elementary step SiH<sub>2</sub>Cl<sub>2</sub>* + * → SiHCl<sub>2</sub>* + H* on tetragonal WSi<sub>2</sub>(112) with Si termination by harmonic transition-state theory on rev-vdW-DF2 (remark: this method missed its lab check on barriers) => log10 of the forward rate constant in s⁻¹ at 200 °C 10.0, log10 of the forward rate constant in s⁻¹ at 300 °C 10.3, log10 of the forward rate constant in s⁻¹ at 400 °C 10.5, base-10 logarithm of the per-site reverse rate constant in s⁻¹ at 300 °C and unit coverages 0.0, log10 of the reaction probability per gas-surface collision at 300 °C -2.4
MoO<sub>2</sub>Br<sub>2</sub>_ads + AlH<sub>2</sub>_ads → AlH<sub>2</sub>Br_ads + MoO<sub>2</sub>Br_ads over Mo(110) by harmonic transition-state theory on r2SCAN+rVV10//rev-vdW-DF2 (remark: the same calculation in rev-vdW-DF2 missed its lab check on barriers; only an estimate, as no saddle converged) => log10 of the site-normalized forward rate constant in s⁻¹ at unit coverages, 200 °C 3.4, log10 of the site-normalized forward rate constant in s⁻¹ at unit coverages, 300 °C 4.9, log10 of the site-normalized forward rate constant in s⁻¹ at unit coverages, 400 °C 6.0, base-10 logarithm of the per-site reverse rate constant in s⁻¹ at 300 °C and unit coverages 6.7
reaction of adsorbed CH<sub>3</sub>OH with adsorbed O to give adsorbed CH<sub>3</sub>O and adsorbed OH on Ru(0001) pre-covered with 11.8 O atoms per nm², 1.02 nm² cell by harmonic transition-state theory on rev-vdW-DF2 (remark: this method missed its lab check on clean surfaces' barriers) => log10 of the site-normalized forward rate constant in s⁻¹ at unit coverages, 200 °C 8.2, log10 of the site-normalized forward rate constant in s⁻¹ at unit coverages, 300 °C 9.0, log10 of the site-normalized forward rate constant in s⁻¹ at unit coverages, 400 °C 9.5, base-10 logarithm of the per-site reverse rate constant in s⁻¹ at 300 °C and unit coverages 8.9
reaction AlH3(N(CH3)3)* → AlH3* + N(CH3)3* on Al/Ni-terminated NiAl(110) precovered with 1.8 (Cp) per nm², 1.64 nm² cell by harmonic transition-state theory on RPBE//rev-vdW-DF2 (remark: only an estimate, as no saddle converged; may be too fast, as any rise to the separated fragments isn't counted) => log10 of the forward rate constant in s⁻¹ at 200 °C 10.8, log10 of the forward rate constant in s⁻¹ at 300 °C 11.4, log10 of the forward rate constant in s⁻¹ at 400 °C 11.8, log10 γ (reaction probability per gas-phase collision with the surface, no blocking by the layer, 300 °C) -0.2